Computed values

Ba$_{2}$SnTe$_{3}$ [P$\bar{3}$m1] / r²SCAN with spin–orbit coupling / valence spin splitting: 0.00 meV / valence spin splitting coefficient α: 0.00 eV Å / conduction spin splitting: 0.00 meV / conduction spin splitting coefficient α: 0.00 eV Å
double perovskite La$_{2}$MgGeO$_{6}$ / r²SCAN with spin–orbit coupling / valence spin splitting: 0.00 meV / valence spin splitting coefficient α: 0.00 eV Å / conduction spin splitting: 0.00 meV / conduction spin splitting coefficient α: 0.00 eV Å
C$_{16}$H$_{12}$ClNO$_{2}$S [Cc] / r²SCAN with spin–orbit coupling / valence spin splitting: 0.00 meV / conduction spin splitting: 0.00 meV
C$_{9}$H$_{10}$N$_{2}$S [P$\bar{1}$] / r²SCAN with spin–orbit coupling / valence spin splitting: 0.00 meV / valence spin splitting coefficient α: 0.00 eV Å / conduction spin splitting: 0.00 meV / conduction spin splitting coefficient α: 0.00 eV Å
CaCuScTe$_{3}$ [P2$_{1}$/m] / r²SCAN with spin–orbit coupling / valence spin splitting: 0.00 meV / valence spin splitting coefficient α: 0.00 eV Å / conduction spin splitting: 0.00 meV / conduction spin splitting coefficient α: 0.00 eV Å
SrRuO$_{3}$ (SRO) [C2/m] / r²SCAN with spin–orbit coupling / valence spin splitting: 0.00 meV / valence spin splitting coefficient α: 0.00 eV Å / conduction spin splitting: 0.00 meV / conduction spin splitting coefficient α: 0.00 eV Å
Cs$_{3}$YF$_{6}$ [I4/mmm] / r²SCAN with spin–orbit coupling / valence spin splitting: 0.00 meV / valence spin splitting coefficient α: 0.00 eV Å / conduction spin splitting: 0.00 meV / conduction spin splitting coefficient α: 0.00 eV Å
Rb$_{2}$KIF$_{6}$ [P$\bar{1}$] / r²SCAN with spin–orbit coupling / valence spin splitting: 0.00 meV / valence spin splitting coefficient α: 0.00 eV Å / conduction spin splitting: 0.00 meV / conduction spin splitting coefficient α: 0.00 eV Å
Ga4SnSb2Se [I-42m] / r²SCAN with spin–orbit coupling / valence spin splitting: 0.00 meV / valence spin splitting coefficient α: 0.26 eV Å / conduction spin splitting: 0.00 meV / conduction spin splitting coefficient α: 0.06 eV Å
C$_{17}$H$_{11}$BCl$_{2}$F$_{2}$N$_{2}$O$_{2}$ [P$\bar{1}$] / r²SCAN with spin–orbit coupling / valence spin splitting: 0.00 meV / valence spin splitting coefficient α: 0.00 eV Å / conduction spin splitting: 0.00 meV / conduction spin splitting coefficient α: 0.00 eV Å
Na$_{2}$As$_{2}$Se$_{5}$ [C2/m] / r²SCAN with spin–orbit coupling / valence spin splitting: 0.00 meV / valence spin splitting coefficient α: 0.00 eV Å / conduction spin splitting: 0.00 meV / conduction spin splitting coefficient α: 0.00 eV Å
FrCuCl$_{4}$ [C2/c] / r²SCAN with spin–orbit coupling / valence spin splitting: 0.00 meV / valence spin splitting coefficient α: 0.00 eV Å / conduction spin splitting: 0.00 meV / conduction spin splitting coefficient α: 0.00 eV Å
Bi2Ge2Se5 [P-3m1] / r²SCAN with spin–orbit coupling / valence spin splitting: 0.00 meV / valence spin splitting coefficient α: 0.00 eV Å / conduction spin splitting: 0.00 meV / conduction spin splitting coefficient α: 0.00 eV Å
Na$_{2}$BSO$_{4}$F$_{3}$ [P$\bar{1}$] / r²SCAN with spin–orbit coupling / valence spin splitting: 0.00 meV / valence spin splitting coefficient α: 0.00 eV Å / conduction spin splitting: 0.00 meV / conduction spin splitting coefficient α: 0.00 eV Å
Ba2BiAt [R-3m] / r²SCAN with spin–orbit coupling / valence spin splitting: 0.00 meV / valence spin splitting coefficient α: 0.00 eV Å / conduction spin splitting: 0.00 meV / conduction spin splitting coefficient α: 0.00 eV Å
GaPOSe$_{3}$ [P1] / r²SCAN with spin–orbit coupling / valence spin splitting: 68 meV / conduction spin splitting: 57 meV
Na$_{4}$CdUO$_{6}$ [C2/m] / r²SCAN with spin–orbit coupling / valence spin splitting: 0.00 meV / valence spin splitting coefficient α: 0.00 eV Å / conduction spin splitting: 0.00 meV / conduction spin splitting coefficient α: 0.00 eV Å
K$_{3}$NaCr$_{2}$O$_{8}$ [P$\bar{3}$m1] / r²SCAN with spin–orbit coupling / valence spin splitting: 0.00 meV / valence spin splitting coefficient α: 0.00 eV Å / conduction spin splitting: 0.00 meV / conduction spin splitting coefficient α: 0.00 eV Å
C2H4AgN5O5 [Cc] / r²SCAN with spin–orbit coupling / valence spin splitting: 27 meV / conduction spin splitting: 4 meV
Cs$_{2}$Li$_{2}$HfTe$_{4}$ [C222] / r²SCAN with spin–orbit coupling / valence spin splitting: 0.00 meV / valence spin splitting coefficient α: 0.11 eV Å / conduction spin splitting: 3 meV / conduction spin splitting coefficient α: 0.09 eV Å
KLiICl [P3m1] / r²SCAN with spin–orbit coupling / valence spin splitting: 0.00 meV / conduction spin splitting: 0.00 meV
Na$_{2}$Cr$_{2}$O$_{7}$·2H$_{2}$O [P2$_{1}$] / r²SCAN with spin–orbit coupling / valence spin splitting: 0.00 meV / conduction spin splitting: 0.00 meV
C$_{20}$H$_{14}$N$_{4}$O$_{4}$ [P$\bar{1}$] / r²SCAN with spin–orbit coupling / valence spin splitting: 0.00 meV / valence spin splitting coefficient α: 0.00 eV Å / conduction spin splitting: 0.00 meV / conduction spin splitting coefficient α: 0.00 eV Å
Sr$_{2}$HfZrO$_{6}$ [Fm$\bar{3}$m] / r²SCAN with spin–orbit coupling / valence spin splitting: 0.00 meV / valence spin splitting coefficient α: 0.00 eV Å / conduction split off energy: 0.15 eV / conduction spin splitting: 0.00 meV / conduction spin splitting coefficient α: 0.00 eV Å
PtTi$_{3}$S$_{8}$ [R$\bar{3}$m] / r²SCAN with spin–orbit coupling / valence spin splitting: 0.00 meV / valence spin splitting coefficient α: 0.00 eV Å / conduction spin splitting: 0.00 meV / conduction spin splitting coefficient α: 0.00 eV Å
Rb2SrI2Cl2 [I4/mmm] / r²SCAN with spin–orbit coupling / valence spin splitting: 0.00 meV / valence spin splitting coefficient α: 0.00 eV Å / conduction spin splitting: 0.00 meV / conduction spin splitting coefficient α: 0.00 eV Å
barium silver gold fluoride (BaAgAuF6) [No. 5] / r²SCAN with spin–orbit coupling / valence spin splitting: 0.00 meV / conduction spin splitting: 6 meV
Rb6O(PO4)Cl [F-43m] / r²SCAN with spin–orbit coupling / valence spin splitting: 1 meV / conduction spin splitting: 0.00 meV
Ir(SH)S [R3m] / r²SCAN with spin–orbit coupling / valence spin splitting: 45 meV / conduction spin splitting: 27 meV
C$_{13}$H$_{9}$BF$_{2}$N$_{2}$S [Cc] / r²SCAN with spin–orbit coupling / valence spin splitting: 0.00 meV / conduction spin splitting: 0.00 meV
In(NO3)3 [Cc] / r²SCAN with spin–orbit coupling / valence spin splitting: 0.00 meV / conduction spin splitting: 0.00 meV
V$_{2}$Te$_{2}$O$_{9}$ [P2$_{1}$/c] / r²SCAN with spin–orbit coupling / valence spin splitting: 0.00 meV / valence spin splitting coefficient α: 0.00 eV Å / conduction spin splitting: 0.00 meV / conduction spin splitting coefficient α: 0.00 eV Å